Calculated properties

Q: What does a learned potential, at 300 K with vibrations, on a structure that the potential relaxed and DFT didn't give for orthorhombic ZrGe (zirconium monogermanide) (space group Cmcm)?
A: The vibrationally corrected equilibrium volume at 300 K (machine learning interatomic potential) is 19.62 Å³ per atom.

Task: estimate the a learned potential, at 300 K with vibrations, on a structure that the potential relaxed and DFT didn't result for tetragonal Y₂Au₂Bi (space group P4₂/mnm).
Answer: vibrationally corrected equilibrium volume at 300 K (machine learning interatomic potential) 23.79 Å³ per atom

Q: What does a learned potential, at 300 K with vibrations, on a structure that the potential relaxed and DFT didn't give for cubic Rh₃Sn₇ (space group Im3̄m)?
A: The vibrationally corrected equilibrium volume at 300 K (machine learning interatomic potential) is 20.51 Å³ per atom.

Task: estimate the a learned potential, at 300 K with vibrations, on a structure that the potential relaxed and DFT didn't result for orthorhombic LuMnC₂ (space group Pnma).
Answer: vibrationally corrected equilibrium volume at 300 K (machine learning interatomic potential) 11.19 Å³ per atom